First-principles data

| formula | space group | system | method | density of states within about 0.4 eV of the Fermi level [states/eV per atom] |
|---|---|---|---|---|
| YScPd$_2$ | Fm-3m | neutral Pd-on-Y antisite defect, periodic cell with 32 atoms | r²SCAN | 0.592 |